DFT results

optB86b-vdW on r²SCAN geometries run on niobium mononitride (NbN) (space group P-6m2), Pd in solid solution, chemical potentials bounded by the elemental phases or spontaneous vacancy formation, competing compounds not considered (remark: the same calculation in r2SCAN missed its lab check; this route is in doubt) finished: activation energy for N-vacancy-mediated diffusion at equilibrium under Nb-rich conditions, referenced to the most stable site = 6.94 eV, equilibrium E_a for N-vacancy-assisted diffusion from the ground-state site, N-rich = 14.95 eV